Simulation summary

In the lab, SnSe (Cmcm) shows a formation enthalpy of -94.5 kJ/mol, or -0.49 eV/atom (β, 298 K). Within rev-vdW-DF2, β-SnSe in Cmcm is found to have a formation enthalpy of -0.47 eV atom⁻¹.

Within r2SCAN, Au9CuNi2 in Cmmm is found to have a ρ of 17.07 g/cm3, a mean NN distance of 2.694 Å, a unit-cell parameter a of 4.101 Å, a lattice constant b of 12.23 Å, a c lattice constant of 7.577 Å and a ⟨d_NN⟩ (Ni site, 12-fold coordination) of 2.726 Å.

CoNi2Cu3Sn6 in P3m1 was studied in r2SCAN, where its formation enthalpy equals -0.05 eV atom⁻¹.

Within HSE06, Hf2TiMoO8 in C2/m is found to have a magnetic moment per atom of 0.17 Bohr magnetons per atom.

HgMoF6 in P63/mmc was studied in vdW-DF2, where its formation enthalpy equals -2.36 eV atom⁻¹.

Fe5CoNi in Cm (-1.5% biaxial strain in the (100) plane) was studied in r2SCAN, where its D(E) averaged from about 0.2 eV below to about 0.2 eV above E_F equals 0.631 states/eV per atom, its electron spin polarization in an energy window around E_F equals -59.79 %, its largest on-site spin moment equals 2.885 Bohr magnetons, its strain energy E_s equals 5.457 meV per atom and its mean in-plane stress (negative in compression) equals -4.929 GPa.

Within SevenNet-0 (machine-learned potential), Co5Ni3Pt2 in Amm2 is found to have a volume of 12.0 Å3/atom.

Within r2SCAN, LaAu2Hg2 in I4/mmm is found to have a bulk modulus K of 83 GPa.